Simulation summary

alpha-Al2O3 [R-3c], Si on Al's site next to a vacancy of O, charge +1, atom: Al with 5 O at 1.85 to 1.96 Å, 1.9 Å from the defect
functional: r2SCAN ΔSCF
remark: such values missed their lab check, which had only other elements
Al 2p core-level shift relative to the perfect crystal: 0.19 eV
Al 2p BE shift due to initial-state effects, relative to the perfect lattice: 0.64 eV
core-hole screening component of the aluminum 2p XPS chemical shift vs. the defect-free crystal: -0.45 eV

hydroxylated monoclinic HfO2(-111), with 2.3 terminal OH and 2.3 bridging OH per nm², reaction O-H* + Zr(NMe2)4 → O-Zr(NMe2)3* + HNMe2 (first ligand exchange), 1.31 nm² cell
functional: rev-vdW-DF2//r2SCAN+rVV10
remark: not checked against measurements
binding energy before reaction (negative if bound): -2.51 eV
net reaction energy including product desorption, from separated reactants to separated products: -3.00 eV
reaction energy excluding product desorption (separated reactants to adsorbed products): -2.84 eV

the aqueous cleavage of the Hf-O bond of Hf(OH)3-OSi(OH)3 (a cluster model of a silicate of Hf) by acid hydrolysis with H3O⁺, 3 further explicit waters, etchant at 1 mol/L, hydrolysis
functional: PBE0-D3(BJ)/SMD//B3LYP-D4
remark: this method missed its lab check; the metal has fewer neighbors than in many solids, so may react far more easily than its film; the metal may hold too few waters; ωB97M-V's barriers on metals are below measured ones; forms with a further bridge, which can be much lower, were left out
effective activation Gibbs energy at 25 °C (maximum rise above the lowest preceding minimum, reactants included): 57.1 kJ/mol
log10 of the Eyring rate constant per bond (s⁻¹) at 25 °C and 1 M etchant: 2.8

single Sc adatom on freestanding graphene with a trivacancy (V3), adsorbed state, relaxed
functional: r2SCAN+rVV10
remark: this method missed its lab check
distance of the atom from the monolayer mid-plane: 0.56 Å

(2×1)-reconstructed Si(100) surface with each dimer atom capped by a single H, gain peak (mostly the N-C stretch of CH2 bonded to C and N) in the infrared difference spectrum (after less before, reacting groups only, field normal to the surface, 20 cm-1 line width) of the step Si-H* + Hf(NEtMe)4 → Si-NEtMe* + HfH(NEtMe)3, 1.2 nm² surface cell
functional: r2SCAN+rVV10
remark: not checked against measurements; this method's intensities are noisy on Si and Ge, and weak ones by twofold or more; the product may have lower forms
height-matched single-line IR intensity gained per simulation cell: 2.6 km/mol

Ru(0001)-(2×2) with 0.25 ML of O in hcp sites, C atom (bonded to F and 2 C, and to Ru of the surface; one of 2 alike) of intact adsorbed hexafluorobutadiene, areal coverage of 0.99 per square nanometer
functional: PBEsol ΔSCF on r2SCAN+rVV10 geometries
remark: its lab check passed, but had no case like this; at best metastable, as a reacted form is lower; a bond of the surface opens
BE(C 1s) relative to the Fermi edge with single-line experimental calibration: 286.14 eV

the aqueous cleavage of the Sn-O bond of Sn(OH)3-OSi(OH)3 (a cluster model of a silicate of Sn) by F⁻, 3 further explicit waters, etchant at 1 mol/L, a path on which the metal first binds the new group
functional: B3LYP-D4/C-PCM
remark: this method missed its lab check; the metal has fewer neighbors than in many solids, so may react far more easily than its film; the metal may hold too few waters; ωB97M-V's barriers on metals are below measured ones; forms with a further bridge, which can be much lower, were left out
Gibbs free energy increase at 25 °C between the two points that define the ωB97M-V barrier: 34.9 kJ/mol

Pb2ZrTiO6 (PZT 50/50) [R3m], point defect W_Zr
functional: r2SCAN with HSE06 band edges
remark: a charge may not be stable
zero-phonon line for hole capture in charge state +1: 2.96 eV
structural relaxation energy after a defect of charge +1 captures a hole: 0.88 eV
average phonon energy for hole capture in charge state +1: 69 meV
crossing-point barrier for nonradiative multiphonon hole capture by the center in charge state +1: 1.23 eV
emission linewidth at 300 K for hole capture by the +1 charge state: 0.62 eV

amorphous oxide with a metal composition of In:Ga:Zn = 5:1:6, In atom (bonded to 6 O; to 5 O without the defect; 3.45 Å from the defect) at interstitial H (charge -1; as a hydroxyl; nearest metals Zn at 2.3 Å, Zn at 2.4 Å, In at 2.7 Å, In at 2.7 Å and In at 3.1 Å)
functional: LAK on r2SCAN geometries
remark: such values missed their lab check, which had only other elements; a learned potential made the glass; metals trap two of the electrons, and in HSE06 such forms are almost never as stable as charge +1; includes a lasting rearrangement of the glass
¹¹⁵In C_Q: -329 MHz

low-density a-InGaZnO4 model with ρ = 5.24 g·cm⁻³, O atom (bonded to 2 In and 1 Ga; 2.64 Å from the defect) at interstitial H (charge -1; as H on metal; nearest metals Zn at 1.8 Å, In at 1.9 Å, In at 2.8 Å, Ga at 2.8 Å and In at 3.1 Å)
functional: HSE06 on r2SCAN geometries
remark: such values missed their lab check; a learned potential made the glass; usually not the lowest form at this charge
oxygen-17 quadrupolar coupling C_Q: 5.80 MHz

gaseous Ga(OAc)3, name: tris(acetato)gallium
functional: binary-encounter-Bethe (BEB) theory on Hartree-Fock orbitals with an ωB97M-V threshold
remark: not checked against measurements
total EI cross section (12 eV): 0.337 Å²
total EI cross section (15 eV): 1.47 Å²
total EI cross section (20 eV): 5.25 Å²
total EI cross section (30 eV): 12.5 Å²
total EI cross section (50 eV): 19.8 Å²
total EI cross section (70 eV): 22.3 Å²

an extra Cu atom in amorphous MgSiO3, charge 0, mean over cells' lowest sites
functional: HSE06 on r2SCAN geometries
remark: not checked against measurements; a learned potential made the glass; the glass settled further in some cells
insertion energy relative to an isolated Cu atom: -0.55 eV

amorphous oxide with a metal composition of In:Ga:Zn = 1:1:2, O atom (bonded to 1 In, 1 Ga and 1 Zn; 2.63 Å from the defect) at interstitial H (charge -1; as H on metal; nearest metals Zn at 1.7 Å, Ga at 1.7 Å, Zn at 2.9 Å, Zn at 3.0 Å and In at 3.3 Å)
functional: LAK on r2SCAN geometries
remark: such values missed their lab check; a learned potential made the glass; usually not the lowest form at this charge; includes a lasting rearrangement of the glass
oxygen-17 quadrupolar coupling C_Q: 4.31 MHz

amorphous indium zinc oxide with an atomic In:Zn ratio of 1:3, O atom (bonded to 2 In and 2 Zn; 3.15 Å from the defect) at interstitial H (charge -1; as H on metal; nearest metals Zn at 1.7 Å, Zn at 1.7 Å, In at 2.6 Å, Zn at 2.8 Å and Zn at 3.0 Å)
functional: LAK on r2SCAN geometries
remark: such values missed their lab check; a learned potential made the glass; usually not the lowest form at this charge; includes a lasting rearrangement of the glass
oxygen-17 quadrupolar coupling C_Q: 1.51 MHz

gas-phase dissociation AlF3(PMe3)⁺ (in loosely held pieces) → AlF3⁺ + PMe3
functional: ωB97M-V//ωB97X-D3(BJ)
remark: not checked against measurements
ΔE_diss(0 K): 6.60 eV

the gas-phase reaction PH2Cl → PH2 + Cl
functional: PBE0-D3(BJ)
enthalpy of bond dissociation at 298 K: 325.6 kJ/mol
molar reaction entropy Δ_rS_m at 298 K and 1 bar: 122 J/(mol K)